CuIn₃ [P2₁/m], (010) slab, 7.9 Å film by HSE06 (remark: doubtful) → density of states N(E) averaged over approximately EF ± 0.2 eV 0.389 states/eV per atom
LiNbO3-type ZnTiO3 [R3c], W substituting for Ti, 1 in 8 by r²SCAN → ΔE_sub 4.86 eV
CuRh₂ [P3̄m1], neutral Cu on the Rh site (Cu_Rh), 27-atom cell by HSE12s → density of states N(E) averaged over approximately EF ± 0.4 eV 0.729 states/eV per atom
Ag₄In₄S₅Se₃ [P1] by PBEsol (remark: doubtful: the gap is so narrow that the bands may be inverted) → CBM effective mass 0.05 m_0